Computed values

porous organosilicate glass (SiCOH) with a CH3:Si ratio of 2:3 (Si27C18O45H54 model), reaction Si-O + H2 → Si-H + H-O of one molecule with one Si-O bond, initial state with the molecule adjacent, one site selected for a low TS, site geometry: d(Si–O) = 1.62 Å, ∠Si–O–Si = 136°, neighbors: 3 O + 1 C (attacked Si), 2 Si (leaving O); r²SCAN+rVV10 (remark: the glass is a bond-switching model); Bader charge of the attacked Si: 3.15 e; Bader charge of the leaving O: -1.64 e; Bader charge of the molecule's attacking H: -0.02 e; Bader charge of the transferred H: 0.02 e
amorphous SiCN:H with a hydrogen content of 39 at.% (simulation cell Si36N22C28H54), reaction Si-CH3 + HBr → Si-Br + CH4 of one molecule with one Si-CH3 bond, at one 1.87 Å bond picked as typical, with the attacked Si bonded to 1 H and 3 C, and the leaving C to 3 H and 1 Si at angles of 105°, 113° and 114° to the bond, before the molecule comes; r²SCAN+rVV10 (remark: the glass is a bond-switching model); Bader charge of the attacked Si: 2.74 e; Bader charge of the leaving C: -0.72 e
amorphous SiO2, reaction Si-O + H2 → Si-H + H-O of one molecule with one Si-O bond, at one 1.62 Å bond picked for a low transition state, with the attacked Si bonded to 4 O, and the leaving O to 2 Si at an angle of 132° to the bond, before the molecule comes; r²SCAN+rVV10 (remark: a learned potential made the glass); Bader charge of the attacked Si: 3.27 e; Bader charge of the leaving O: -1.63 e
amorphous SiOCN with 11% H (modelled as Si40O40N18C10H14), reaction Si-O + HF → Si-F + H-O of one molecule with one Si-O bond, at one 1.63 Å bond picked as typical, with the attacked Si bonded to 2 O, 1 N and 1 C, and the leaving O to 2 Si at an angle of 126° to the bond, at the transition state; r²SCAN+rVV10 (remark: the glass is a bond-switching model; the attacked bond doesn't fully break); Bader charge of the attacked Si: 3.04 e; Bader charge of the leaving O: -1.58 e; Bader charge of the molecule's F: -0.80 e; Bader charge of the transferred H: 0.68 e
fluorosilicate glass (SiOF) with 7 atomic percent fluorine (model composition Si36F8O68), reaction Si-O + H2 → Si-H + H-O of one molecule with one Si-O bond, after reaction at a typical 1.62 Å bond between the Si under attack (4 O neighbors) and the leaving O (2 Si neighbors, bond angle 128°); r²SCAN+rVV10 (remark: the glass is a bond-switching model); Bader charge of the attacked Si: 3.12 e; Bader charge of the leaving O: -1.48 e; Bader charge of the molecule's attacking H: -0.65 e; Bader charge of the transferred H: 0.68 e